Computed values

| Crystal | Symmetry | Case | Method | Remark | Result |
|---|---|---|---|---|---|
| grain-boundary S in fcc Cu (Σ9 asymmetric tilt, planes (111)/(-1-15), axis [1-10]) | - | segregation site: most compressed Cu, boundary area per solute atom = 1.00 nm² | r2SCAN meta-GGA | this method missed its lab check | segregation energy relative to a substitutional site in bulk Cu (negative = favorable segregation) -0.37 eV |
| otherwise H-covered Si(001)-(2×1) with SB steps (nonrebonded) | - | reaction Ge2H6(g) → Ge2H5* + H* (dissociative adsorption) at two neighbouring atoms of a step's edge (bare Si and bare Si), surface cell area 4.73 nm² | transition-state theory on RPBE//r2SCAN+rVV10 | r2SCAN+rVV10 missed its lab check on barriers; a barrierless path may exist; a spin crossing wasn't calculated | lg(r/s⁻¹) per free surface site, gas → TS, 1 Torr, 400 °C -1.9; lg(r/s⁻¹) per free surface site, gas → TS, 1 Torr, 600 °C -1.1; lg(r/s⁻¹) per free surface site, gas → TS, 1 Torr, 800 °C -0.5; lg(r/s⁻¹) per free surface site, gas → TS, 1 Torr, 1000 °C -0.1 |
| CH3I on Al-terminated γ-TiAl(110) | - | - | r2SCAN+rVV10//rev-vdW-DF2 | the same calculation in rev-vdW-DF2 missed its lab check on binding energies; the slab's lower magnetic state isn't used | adsorption Gibbs free energy ΔG_ads(T, p) at T = 200 °C and p = 10 Pa, harmonic approximation 0.64 eV; adsorption Gibbs free energy ΔG_ads(T, p) at T = 300 °C and p = 10 Pa, harmonic approximation 0.86 eV; adsorption Gibbs free energy ΔG_ads(T, p) at T = 400 °C and p = 10 Pa, harmonic approximation 1.07 eV |
| pair of neutral N and Nb atoms in vacuum | - | lowest-energy state found, separate α and β spatial orbitals | scalar-relativistic ωB97M-V | unlike r2SCAN's | net number of unpaired spins at a separation of 0.5 Å 0.00; net number of unpaired spins at a separation of 0.8 Å 2; net number of unpaired spins at a separation of 0.9 Å 2; net number of unpaired spins at a separation of 1 Å 2 |
| bare Ru(0001) slab | - | Al atom (in C4H10AlO; bonded to O and C, and to 2 Ru of the surface) of reacted AlMe2(OiPr) (split into C4H10AlO (on Ru) and CH3 (on Ru)), adsorbed at a surface density of 0.99 × 10¹⁴ per cm² | RPBE ΔSCF on r2SCAN+rVV10 geometries | not checked against measurements; other products may be lower | core-level Al 2p3/2 binding-energy shift (relative to Al bonded to O and 2 C in gaseous AlMe2(OiPr), after adding the adsorbate-free surface's work function) -1.92 eV |
| low-cristobalite SiO2(101) (single-silanol coverage: 4.9 nm⁻²) | - | band of the Si-O stretch of OH bonded to Si (mixed with the bend of OH bonded to Si; motion of the slab's own bonds; 5 modes per cell) at the reacting site before the step O-H* + HfCl4 → O-HfCl3* + HCl, 1.6 nm² supercell | r2SCAN+rVV10 | not checked against measurements | surface-normal component of the infrared intensity per cell 540 km/mol |
| tetragonal InPd2Y2 | P4/mbm | at the r2SCAN equilibrium geometry | LAK + Boltzmann transport with a constant mean free path | the same calculation in r2SCAN missed its lab check | n_H(295 K) from the magnitude of the mean Hall coefficient 5.13 ×10²² cm⁻³; carrier Hall mobility normalised to a mean free path of 1 nm at 295 K 0.577 cm² V⁻¹ s⁻¹ |
| surface reaction CH3(ads) + O(ads) → CH2(ads) + OH(ads) on Ir(111) | - | - | RPBE//rev-vdW-DF2 | not checked against measurements | reaction energy for separately adsorbed reactants and products 0.26 eV |